Calculated properties

compound & space group & case & functional & remark & net magnetic moment μ [μB per atom] \\
\hline
intermetallic Co2Cu5 (001) & C2/m, #12 & t_film = 7.6 Å & PBEsol & - & 0.51 \\
In2MnTeO8 (100) & Cmmm, #65 & t_film = 9.9 Å & r2SCAN & doubtful & 0.14 \\
intermetallic RhPd5Au3 & Imm2, #44 & - & MS-PBEl & doubtful: the run may have ended in a false, metastable or unconverged electronic or spin state & 0.00 \\
FePd3 & I4/mmm & (100) surface, 3.8 Å film & BLYP & - & 1.09 \\
Cs2UI2Br4 & I4/mmm, #139 & - & rMS-RPBEl & - & 0.22 \\
intermetallic LaCe3Ni4Bi4 & P-43m, #215 & - & PBEsol & - & 0.22 \\
intermetallic IrRhCoCu & P3m1, #156 & - & HSE06 & - & 0.88 \\
uranium vanadium carbide (UVC2) & Pnma, #62 & (100) facet, t_film = 5.5 Å & PBEsol & - & 0.28 \\
thallium copper bismuth chloride (TlCuBiCl6) & C2, #5 & (100) facet, t_film = 10.4 Å & LDA & - & 0.11 \\
intermetallic Ti3CrRu4 & P4/mmm, #123 & - & HSE06 & - & 0.31 \\
intermetallic Fe5Pt2Pd2Ni & P4mm, #99 & - & r2SCAN & - & 1.76 \\
intermetallic NbNi8 & - & (100) film, approximately 11 Å thick, {110} in cubic notation & PBEsol & - & 0.24 \\
intermetallic PdNi5 (10-10) & P-62m, #189 & t_film = 11.3 Å & HSE12s & - & 0.84 \\
rhombohedral V2O3 & - & - & vdW-DF & - & 0.79 \\
uranium copper phosphide (UCu2P2) & P-3m1, #164 & - & PBEsol+SOC & doubtful: the run may have ended in a false, metastable or unconverged electronic or spin state & 0.00 \\
intermetallic IrCo (10-11) & R-3m, #166 & t_film = 6.8 Å & PBEsol & - & 0.85 \\